r²SCAN with HSE06 band edges predicts that the N_Ge defect in half-Heusler TiPtGe in F-43m (Δμ at the growth limit of lowest defect ΔH_f) has a defect formation energy at the valence band maximum (q = +1) of 5.48 eV, a defect formation energy at the valence band maximum (q = 0) of 5.80 eV, a defect formation energy at the valence band maximum (q = -1) of 6.42 eV, a defect formation energy at the valence band maximum (q = -2) of 7.17 eV and a defect formation energy at the valence band maximum (q = -3) of 8.13 eV.
r²SCAN gives a (0 0 1) slab of Na3AlH6 (sodium hexahydroaluminate) in P21/c (outermost layer H, subsurface H and NaAl, from the bulk band edges) an E_vac − E_CBM of 1.36 eV.
r²SCAN+rVV10 predicts that a (11-20) slab of NiSc7Br12 in R-3 (outermost layer Br, subsurface Br, Br and Sc, from the bulk band edges) has an E_vac − E_CBM of 3.73 eV.
r²SCAN gives the random-alloy phase of BeTeS (S content 3.1%) in F-43m a mixing energy of 9.2 meV atom⁻¹, a regular-solution interaction parameter of 0.616 eV per shared site, a mass per unit volume of 4.97 g cm⁻³ and a relative volume of mixing ΔV_mix/V_Vegard of 0.0 %.